Simulation summary

Ca2MnO3 [P-3m1] was studied in r2SCAN+U, where its log moment slope with log volume equals 0.08 and its hydrostatic bulk modulus equals 129 GPa.

Within r²SCAN, tetragonal Ti2MnFeIr2Al2 [P-4m2] is found to have a log moment slope with log volume of 2.31 and a hydrostatic bulk modulus of 163 GPa.

Within r2SCAN+U, RbMnHP3O10 [C2/c] is found to have a log moment slope with log volume of 0.08 and a hydrostatic bulk modulus of 55.5 GPa.

Within r²SCAN, tetragonal Sc4Mg3Fe [P4/mmm] is found to have a log moment slope with log volume of 1.44 and a hydrostatic bulk modulus of 53.3 GPa.

orthorhombic SmCoGa2 [Cmmm] was studied in r²SCAN (remark: 4f moments left out), where its log moment slope with log volume equals 1.93 and its hydrostatic bulk modulus equals 93.2 GPa.

tetragonal Ti2Co5GaB2 [P4/mbm] was studied in r²SCAN, where its log moment slope with log volume equals 3.97 and its hydrostatic bulk modulus equals 227 GPa.

Within r²SCAN, monoclinic Ba4Mg3Ga2 [C2/m] is found to have a log moment slope with log volume of 2.11 and a hydrostatic bulk modulus of 16.0 GPa.

tetragonal TaV2PtN [P4/mmm] was studied in r²SCAN, where its log moment slope with log volume equals 1.58 and its hydrostatic bulk modulus equals 240 GPa.